Calculated properties

r²SCAN run on 4H-SiC (P63mc), Ga on Si's site next to Si on C's site, 4H polytype, charge 0, Cs symmetry, atom: the defect's Si, with 3 Si and 1 Ga as neighbours finished: on-site force constant (stiffest axis, with all other atoms held) = 27.5 eV/Å², on-site force constant (middle axis, with all other atoms held) = 25.6 eV/Å², on-site force constant (softest axis, with all other atoms held) = 17.8 eV/Å²